At the r2SCAN level, Sb substituting for Bi in a sheet of Pd5BiSe2 (1 in 4) shows a work function of 4.92 eV.
At the HISS level, the Nb2Te(110) surface (space group C2/m) (10.2 Å film) shows a work function of 3.69 eV.
According to PBEsol, the In2Te(100) surface (space group C2/m) (12.9 Å film) has a work function of 4.42 eV.
At the SG4 level, the (110) surface of ZrPtIn (space group F-43m) (9.0 Å film) shows a work function of 3.84 eV.
According to HSE06, a (001)-cut slab of Ru6Ti5W (about 13 Å thick ({110} on the underlying cubic axes), with Rh for the outermost Ru) has a work function of 4.68 eV.
According to rVV10+SOC, the Mg2Tl(10-10) surface (space group P-62m) (21.1 Å film) has a work function of 3.93 eV.
According to PBEsol, the PdSc2Zn6(110) surface (space group C2/m) (9.5 Å film) has a work function of 3.60 eV.
According to LDA, the C2TiV2(010) surface (space group Immm) (6.0 Å film) has a work function of 4.38 eV.
At the LDA level, the AlPd2(001) surface (space group Pnma) (3.9 Å film) shows a work function of 4.83 eV.
According to PBEsol, the CaRu4Y5(110) surface (space group P4/mmm) (9.6 Å film) has a work function of 3.42 eV.
At the HSE06 level, the NOSc2(001) surface (space group C2/c) (4.4 Å film) shows a work function of 2.35 eV.
According to HISS, the In4Ni3(110) surface (space group C2/m) (3.9 Å film) has a work function of 3.74 eV.
At the PBEsol level, the GeMn2SiY(100) surface (space group I4mm) (5.8 Å film) shows a work function of 4.16 eV.
According to r2SCAN+SOC, the Au5Ca4In(110) surface (space group P4/mmm) (5.0 Å film) has a work function of 2.98 eV.
At the r2SCAN level, the (001) surface of Ca4Ir (space group I41/amd) (4.0 Å film) (remark: doubtful) shows a work function of 2.62 eV.
According to r2SCAN+SOC, the (11-20) surface of Ag6Al (space group R-3) (11.3 Å film) has a work function of 4.15 eV.